Relaxed structures from a DFT study of the gas-phase ligand exchange Nb((CH3)3CN)(N(CH3)2)3 + SiH(CH3)3 → NbH((CH3)3CN)(N(CH3)2)2 + Si(CH3)3(N(CH3)2)

They can include metastable forms and fragments. Learned potentials proposed many of the starting structures.

The products' complex (13 C, 37 H, 4 N, 1 Nb and 1 Si atoms, singlet), relaxed in ωB97X-D3(BJ):
56
pbc="F F F"
Nb -0.312 -0.137 0.874
C 2.812 2.303 0.395
H 2.946 2.011 1.447
H 3.367 3.238 0.217
H 3.247 1.512 -0.234
C 1.319 2.482 0.077
C 0.723 3.588 0.965
H 0.827 3.329 2.029
H 1.231 4.55 0.789
H -0.349 3.714 0.75
C 1.139 2.872 -1.398
H 1.57 2.109 -2.063
H 1.642 3.83 -1.61
H 0.071 2.982 -1.64
N 0.618 1.246 0.343
C 0.981 0.601 3.628
H 0.479 0.946 4.554
H 1.306 1.485 3.066
H 1.885 0.037 3.935
N 0.097 -0.209 2.822
C -0.354 -1.384 3.543
H -0.973 -1.116 4.421
H -0.963 -2.04 2.899
H 0.499 -1.995 3.898
C -3.196 -0.538 1.547
H -4.124 -0.733 0.97
H -3.498 -0.127 2.532
H -2.736 -1.524 1.736
N -2.288 0.338 0.842
C -2.878 1.63 0.574
H -3.801 1.541 -0.037
H -2.17 2.268 0.025
H -3.158 2.163 1.506
C -1.808 -2.06 -1.135
H -1.981 -2.639 -2.06
H -1.587 -2.765 -0.321
H -2.727 -1.511 -0.889
N -0.695 -1.104 -1.286
C -1.107 -0.023 -2.201
H -0.253 0.635 -2.406
H -1.49 -0.423 -3.156
H -1.898 0.574 -1.726
C 2.339 -0.995 -1.607
H 2.634 -0.988 -0.551
H 2.227 0.047 -1.936
H 3.143 -1.455 -2.206
Si 0.777 -1.963 -1.89
H 0.618 -1.711 0.755
C 0.882 -3.707 -1.232
H 0.924 -3.744 -0.137
H 1.81 -4.153 -1.629
H 0.045 -4.329 -1.585
C 0.567 -2.128 -3.753
H 0.645 -1.162 -4.276
H 1.368 -2.778 -4.141
H -0.393 -2.591 -4.033
